Simulation summary

According to r2SCAN+rVV10//rev-vdW-DF2, the reaction Al(CH3)2Cl* → Al(CH3)2* + Cl* on Al-terminated RuAl(100) precovered with 2.5 Me-amd per nm² (1.61 nm² cell, Me-amd: N,N'-dimethylacetamidinate) (remark: the same calculation in rev-vdW-DF2 missed its lab check on clean surfaces' barriers; the saddle has no imaginary mode on a rigid slab; the layer rearranges into a higher form than its reference, and a lower one may exist; the clean surface's cell may differ in width) has a ΔETS relative to the clean surface (gas-phase reference for both) of 0.10 eV.